At the rev-vdW-DF2 level, SiF3I adsorbed on Si-terminated t-WSi2(112) (remark: this method missed its lab check on binding energies) shows a harmonic free energy of adsorption at 10 Pa (200 °C) of 0.85 eV, a harmonic free energy of adsorption at 10 Pa (300 °C) of 1.09 eV and a harmonic free energy of adsorption at 10 Pa (400 °C) of 1.33 eV.
At the LC-ωPBE-D3(BJ)/SMD//B3LYP-D4 level, the aq. reaction producing SiCl(OH)2(GeH3) + GeH3Cl from Cl2 + Si(OH)2(GeH3)2 (undissociated molecules at 1 mol/L in pure water, no explicit solvent) (remark: checked against only a few measurements) shows a Gibbs energy of reaction at 25 °C of -362.2 kJ/mol.